DFT-HSE06 run on O interstitial near the m-HfO2(001)/a-SiO2 interface, 5.4 Å into the amorphous SiO2 from interface 2, bonded to 2 Si at charge 0, bonded to 2 Si at charge -2 (remark: one site in one model; a metastable level; the defect moves or rebonds away from this site; this method missed its lab check) finished: transition level above valence band of monoclinic HfO2 (0/-1) = 2.63 eV, transition level below conduction band of monoclinic HfO2 (0/-1) = 3.05 eV, transition level above valence band of amorphous SiO2 (0/-1) = 3.19 eV, transition level below conduction band of amorphous SiO2 (0/-1) = 4.29 eV